DFT results

Q: What does r²SCAN+rVV10 give for Nb₂Se (P4/ncc, No. 130)?
A: The sliding barrier ΔE_slide is 0.64 meV Å⁻² and the sliding energy barrier (higher value if there are two interlayer gaps) is 0.64 meV Å⁻².